Calculated properties

Q: What does r2SCAN+rVV10 give for monoclinic Ba6Si2HBr3 (C2/m)?
A: The volume is 37.5 Å³ per atom.

Task: estimate the r2SCAN+rVV10 result for K2UNp2Se6 (C2/m).
Answer: mean Bader charge (K) 0.81 e, mean Bader charge (U) 1.97 e, mean Bader charge (Np) 1.81 e and mean Bader charge (Se) -1.20 e

Task: estimate the DFT (r2SCAN) result for tetragonal HfFe2Al5 (I4/mmm).
Answer: wavelength (dip in reflectance) 440 nm and reflectance (dip in reflectance) 48 %

Task: estimate the hybrid DFT (HSE06) result for monoclinic NbBr3Cl (C2/m).
Answer: calculated least direct gap 1.82 eV and calculated band gap with spin-orbit coupling 1.77 eV

Q: What does r2SCAN+rVV10 shifted to the HSE06 gap give for Na3Sc2PuTe6 (C2/m)?
A: The refractive index at long wavelengths is 2.72, the electronic permittivity is 7.41, the refractive index at 589 nm is 3.26, the birefringence at long wavelengths is 0.288, the birefringence at 589 nm is 0.666 and the onset of direct absorption at 1 per μm is 1.81 eV.

Task: estimate the DFT (r2SCAN) result for monoclinic Mn3Ga2Al2 (C2/m).
Answer: nearest neighbours (Mn–Ga) 2.62 Å and nearest neighbours (Mn–Al) 2.64 Å

Task: estimate the r2SCAN+rVV10 result for monoclinic Fr5USe5 (C2/m).
Answer: formation energy -1.30 eV per atom

Q: What does DFT (r2SCAN) give for rhombohedral BiInO3 (bismuth indate) (R-3)?
A: The mean Bader basin volume (Bi) is 18.3 Å³, the mean Bader basin volume (In) is 12.6 Å³ and the mean Bader basin volume (O) is 13.6 Å³.

Task: estimate the DFT (r2SCAN) result for Ba(O2)3 (C2/c).
Answer: distance to the next valence band of its spin 0.18 eV

Q: What does DFT (r2SCAN) give for tetragonal ScHf3Pt12 (P4/mmm)?
A: The field gradient Vzz (Sc) is 0.27 ×10²¹ V/m², the field gradient's asymmetry (Sc) is 0.00, the quadrupole coupling size (Sc) is 1.44 MHz and the highest NQR line (Sc) is 0.308 MHz.

Task: estimate the DFT (r2SCAN) result for trigonal SrTaSbO6 (P-31c).
Answer: mean Bader basin volume (Sr) 17.9 Å³, mean Bader basin volume (Ta) 9.1 Å³, mean Bader basin volume (Sb) 9.0 Å³ and mean Bader basin volume (O) 15.8 Å³

Q: What does r2SCAN+rVV10 give for La6AgTe8 (R-3)?
A: The calculated band gap with spin-orbit coupling is 0.00 eV.

Task: estimate the DFT (r2SCAN) result for PaRuB4 (Cmmm).
Answer: mean interband ε2 from 800 to 2500 nm 29

Q: What does DFT (r2SCAN) give for trigonal TlAlGeO4 (P31c)?
A: The formation energy is -2.15 eV per atom.

Task: estimate the DFT (r2SCAN) result for RaSnO3 (Pm-3m).
Answer: volume 14.6 Å³ per atom

Q: What does r2SCAN+rVV10 give for monoclinic PbSnCl4 (P21/c)?
A: The hole mass (along b) is 0.55 m_e, the hole mass (at 3° from [101]) is 0.57 m_e and the hole mass (at 3° from [10−1]) is 1.1 m_e.